Calculations on EuGaAl3 (I4mm) with r²SCAN yield an ε2^inter(0.5 eV) of 58, an ε2^inter(0.75 eV) of 35, an ε2^inter(1 eV) of 32, an ε2^inter(1.25 eV) of 27, an ε2^inter(1.5 eV) of 25 and an ε2^inter(2 eV) of 25.
Calculations on orthorhombic Th2S5 (Pbcn, orthorhombic) with r²SCAN yield a VB1–VB2 splitting of 0.00 eV.